Within PBE, Hg8SSe3Te4 (P3m1, #156) (remark: doubtful: it includes the strain energy of another functional's geometry) is found to have an energy of mixing from Hg2SeTe and Hg2STe in the P3m1 structure of -0.296 meV/atom.